Calculated properties

| formula | case | method | remark | result |
|---|---|---|---|---|
| AlCpCl2 adsorbed on Al/Cu-terminated η2-CuAl(001) (axes b < c < a) | - | optB88-vdW//rev-vdW-DF2 | the same calculation in rev-vdW-DF2 missed its lab check | adsorption energy (negative values indicate binding) -2.40 eV; E<sub>form</sub> using solid Al and CH<sub>4</sub>, HCl and H<sub>2</sub> gases as references 1.02 eV |
| adsorbed MoCl<sub>4</sub> on the Si-terminated (110) surface of Mo<sub>3</sub>Si at a preadsorbed Si coverage of 8.9 atoms nm⁻² | 1.35 nm² of surface per periodic cell | RPBE//rev-vdW-DF2 | the same calculation in rev-vdW-DF2 missed its lab check on clean surfaces | adsorption energy (negative values indicate binding) -0.52 eV |
| pyridine adsorbed on AlN(10-10), with one NH2 on each top Al and one H on each top N | molecular adsorption, coverage 1.08 nm⁻² | HSE06-D3//r2SCAN+rVV10 | not checked against measurements | E<sub>ads</sub> (negative for stable adsorption) -0.51 eV |
| NO/GaN(0001) with OH and H<sub>2</sub>O on the top-layer Ga atoms in a 3:1 ratio | molecular adsorption, coverage 0.95 nm⁻² | r2SCAN+rVV10 | not checked against measurements; the slab has an unscreened polarization field; the surface is metastable, as it has a lower form | E<sub>ads</sub> (negative for stable adsorption) -0.22 eV |